[r²SCAN] C1 N2 Ni1 [R3̄m]: hole mass (harmonic mean over directions) = 0.577 m_e, highest zone-centre vibration of the computed cell = 2154 cm⁻¹, largest spin moment on one atom = 1.519 μB
[PBEsol] BaSn2S3 [I4/mmm] (remark: doubtful: the gap is so narrow that the bands may be inverted): hole mass (harmonic mean over directions) = 0.089 m_e
[r2SCAN+SOC] Ba2 F5 Fr1 [I4/mmm] (remark: doubtful): hole mass (harmonic mean over directions) = 1.538 m_e
[LDA] Ge2 Lu2 O7 [C2/m] (remark: doubtful): hole mass (harmonic mean over directions) = 2.588 m_e
[r²SCAN] Au4 K4 S1 Se3 [Pm]: hole mass (harmonic mean over directions) = 1.883 m_e, highest zone-centre vibration of the computed cell = 325.3 cm⁻¹, energy of mixing from KAuS and KAuSe in the Pnma structure = 1.392 meV/atom
[OFR2] Ge2 S3 Se1 [Pm]: hole mass (harmonic mean over directions) = 0.522 m_e
[PBEsol] Cu1 Ga1 In1 Li1 Te4 [I4̄]: hole mass (harmonic mean over directions) = 0.215 m_e, shear modulus (Hill average) = 16.36 GPa, Young's modulus (Hill average) = 43.08 GPa, elastic constant C11 = 52.40 GPa, elastic constant C12 = 32.45 GPa, elastic constant C13 = 31.25 GPa
[r2SCAN+SOC] Hf2 N2 S1 [I4/mmm]: hole mass (harmonic mean over directions) = 0.702 m_e